Computed values

Calculations on Ti<sub>6</sub>ZnSn in P4/mmm, No. 123 with DFT-HSE06 yield a calculated band gap of 0.00 eV.